Calculated properties

Ba6PtCu in Amm2
functional: r2SCAN meta-GGA
net moment: 0.00 μB per atom

Zr2Co2Pb in Cmmm
functional: r2SCAN meta-GGA
energy of formation: -0.26 eV per atom